We ran PBEsol on HSE06 geometries on N incorporated on the O sublattice (N_{O}) in bixbyite In₂O₃ (space group Ia3̄) (charge +3, spin 1, about C1 symmetry, nucleus: In with 5 O at 2.09 to 2.17 Å, 2.58 Å from the atom with the most spin) and found that its indium-115 quadrupole coupling constant eQV_zz/h is 193 MHz and its spin density integrated over the atom's Voronoi cell is 0.017 electrons.
When the Ga-vacancy pair (Ga_{Zn}–Vac_{In}) in InGaZnO₄ (space group P2/m) (Ga and Zn ordered in rows, charge -1, spin 1/2, on the In site with 6 O at a mean 2.19 Å, about Cs symmetry, nucleus: In with 6 O at 2.15 to 2.21 Å, 3.83 Å from the atom with the most spin) is calculated with DD-PBE0 on HSE06 geometries, the indium-115 quadrupole coupling constant eQV_zz/h is 148 MHz and the spin density integrated over the atom's Voronoi cell is 0.000 electrons.